First-principles data

Calculations on one Ne atom in GeSe2 glass (at the bottleneck of one simulation cell, centered 2.06 Å from the nearest atom of the unperturbed glass, shortest guest–host contact Ne···Se 2.75 Å) with rev-vdW-DF2 on r2SCAN+rVV10 geometries (remark: not checked against measurements; a learned potential made the glass; the top is approximate, as no saddle converged) yield a permeation activation energy EP (maximum along the most favorable pathway through the glass, measured from the free gas) of 0.47 eV and a diffusion activation energy ED (maximum along the most favourable pathway through the glass, measured from the most stable site) of 0.54 eV.
Calculations on one H2O molecule in amorphous CaMgSi2O6 with r2SCAN on r2SCAN+rVV10 geometries (remark: not checked against measurements; a learned potential made the glass; for the intact gas, which may also react with the glass; in some cells the gas reacts beyond the saddle, or a lower path may be missing, or one of the path's saddles is unconfirmed, so the barrier may be too low) yield a median permeation barrier over 5 cells (highest point on the lowest-barrier path through the glass, relative to the free gas) of 0.52 eV and an energy barrier for diffusion along the easiest path through the glass (highest point minus lowest-energy site, median of 5 supercells) of 1.72 eV.
With PBE0-D3(BJ) on r2SCAN+rVV10 geometries, we obtain for one H2O molecule in ZrSiO4 glass (remark: not checked against measurements; a learned potential made the glass; for the intact gas, which may also react with the glass; in some cells one of the path's saddles is unconfirmed, so the barrier may be too low, or a lower path may be missing) a median permeation barrier over 5 cells (highest point on the lowest-barrier path through the glass, relative to the free gas) of 0.66 eV and an energy barrier for diffusion along the easiest path through the glass (highest point minus lowest-energy site, median of 5 supercells) of 1.67 eV.